Calculated properties

With LC-ωPBE-D3(BJ)/SMD//B3LYP-D4, we obtain for the aqueous exchange reaction with reactants H3PO4 + Sn(OH)3(OSn(OH)3) and products Sn(OH)3(OP(O)(OH)2) + Sn(OH)4 (non-ionized species at 1 mol·L⁻¹ in pure water, solvent not modeled explicitly) (remark: checked against only a few measurements) a Gibbs free energy change for the reaction at 25 °C of -17.3 kJ mol⁻¹.
Calculations on the solution-phase reaction H2O + Si(OH)3(OBF2) → BF2(OH) + Si(OH)4 (solvent: water) (non-ionized species at 1 mol·L⁻¹ in pure water, solvent not modeled explicitly) with ωB97M-V/SMD//B3LYP-D4 (remark: checked against only a few measurements) yield a Gibbs free energy change for the reaction at 25 °C of -15.4 kJ mol⁻¹ and an electronic reaction energy of -1.5 kJ mol⁻¹.
Calculations on the solution-phase reaction SiHF2(GeH3) + H2O → SiHF2(OH) + GeH4 (solvent: water) (non-ionized species at 1 mol·L⁻¹ in pure water, solvent not modeled explicitly) with PBE0-D3(BJ)/SMD//B3LYP-D4 (remark: checked against only a few measurements) yield a Gibbs free energy change for the reaction at 25 °C of -102.4 kJ mol⁻¹.
Calculations on the solution-phase reaction H2O2 + GeHF3 → H2O + GeF3(OH) (solvent: water) (non-ionized species at 1 mol·L⁻¹ in pure water, solvent not modeled explicitly) with PBE0-D3(BJ)/SMD//B3LYP-D4 (remark: checked against only a few measurements) yield a Gibbs free energy change for the reaction at 25 °C of -346.3 kJ mol⁻¹.
With PBE0-D3(BJ)/SMD//B3LYP-D4, we obtain for the aqueous exchange reaction with reactants H2SO4 + Si(OH)3(OSi(OH)3) and products Si(OH)3(OS(O)2(OH)) + Si(OH)4 (non-ionized species at 1 mol·L⁻¹ in pure water, solvent not modeled explicitly) (remark: checked against only a few measurements) a Gibbs free energy change for the reaction at 25 °C of 14.5 kJ mol⁻¹.
Calculations on the aqueous reaction CH3COOH + Ga(OH)2(OGa(OH)2(H2O))(H2O) → Ga(OH)2(OC(O)(CH3))(H2O) + Ga(OH)3(H2O) (non-ionized species at 1 mol·L⁻¹ in pure water, solvent not modeled explicitly) with LC-ωPBE-D3(BJ)/SMD//B3LYP-D4 (remark: checked against only a few measurements) yield a Gibbs free energy change for the reaction at 25 °C of 25.3 kJ mol⁻¹.
Calculations on the aqueous reaction H2O2 + Al(OH)2(OAlF2(H2O))(H2O) → AlF2(OOH)(H2O) + Al(OH)3(H2O) (undissociated molecules at 1 mol/L in pure water, no explicit solvent) with LC-ωPBE-D3(BJ)/SMD//B3LYP-D4 (remark: checked against only a few measurements) yield a Gibbs free energy change for the reaction at 25 °C of 60.5 kJ mol⁻¹.
Calculations on the solution-phase reaction HCl + Al(OH)2(SbH2)(H2O) → AlCl(OH)2(H2O) + SbH3 (solvent: water) (non-ionized species at 1 mol·L⁻¹ in pure water, solvent not modeled explicitly) with LC-ωPBE-D3(BJ)/SMD//B3LYP-D4 (remark: checked against only a few measurements) yield a Gibbs free energy change for the reaction at 25 °C of -117.5 kJ mol⁻¹.